With PBEsol, we obtain for the (001) surface of ThPd (Pnma) (8.7 Å film) a work function Φ of 3.18 eV.

Calculations on a (3 1 1)-oriented surface of cubic Mg2Ge (13.4-Å-thick slab) with r2SCAN yield a work function Φ of 3.87 eV.

Calculations on the (110) surface of LiNi2Sn (Fm-3m) (8.5 Å film) with LDA yield a work function Φ of 4.45 eV.

With LDA, we obtain for a sheet of SnGeTe3Se a work function Φ of 5.39 eV.